Q: What does HSE06 hybrid DFT give for the (100) surface of CoCu5Al (I4mm) (3.9 Å film) (remark: doubtful: it includes the strain energy of another functional's geometry)?
A: The γ_surf is 1.49 J/m2.

Q: What does r2SCAN meta-GGA give for Yb2Au2Pb (#127) (remark: doubtful: the average over energy may be far from the value at the Fermi level itself, and can even change the other way)?
A: The DOS within ~0.4 eV of E_F is 4.596 states/eV per atom.

Task: estimate the WC result for the monoclinic Sr2ScSbO6(010) surface (8.5 Å slab).
Answer: ionization potential (IP) 5.73 eV

Task: estimate the HSE06 hybrid DFT result for MgGaAlSe2S2 (#5).
Answer: E_f -1.10 eV/atom